crystal & system & theory & remark & result \\
\hline
α-quartz silicon(IV) oxide & complex of As replacing Si and S replacing O, spin-1/2 center with charge 0 and roughly C1 symmetry & HSE06 & - & integrated spin density summed over all As sites 0.28 electrons; integrated spin density summed over all O sites 0.27 electrons; integrated spin density summed over all S sites 0.44 electrons; integrated spin density summed over all Si sites 0.01 electrons \\
zinc-blende gallium monoarsenide & Os replacing Ga, S = 1/2 center, net charge 0, symmetry ~C3v & DD-PBE0 on HSE06 geometries & sensitive to the k-mesh & integrated spin density summed over all As sites 0.29 electrons; integrated spin density summed over all Ga sites 0.24 electrons; integrated spin density summed over all Os sites 0.47 electrons \\